DFT results

Crystal	Space group	Theory	Bulk modulus K [GPa]
Sc3GeN	Pm-3m, #221	DFT (r2SCAN)	123